First-principles data

[LDA] Mg4ZrSnO8 (P2/m): hole mass (harmonic mean over directions) = 2.328 m_e